An In atom (bonded to 6 O; 3.79 Å from the defect) at an O vacancy holding one H (charge +1; as H on metal; the missing O was bonded to 1 In and 2 Ga; nearest metals Ga at 1.8 Å, In at 2.2 Å, Ga at 2.9 Å, Ga at 3.4 Å and Ga at 3.6 Å) in a-InGaZnO (In:Ga:Zn = 2:3:1) was studied in HSE06 on r2SCAN geometries (remark: such values missed their lab check, which had only other elements; a learned potential made the glass; includes a lasting rearrangement of the glass), where its quadrupole coupling C_Q of ¹¹⁵In equals -233 MHz.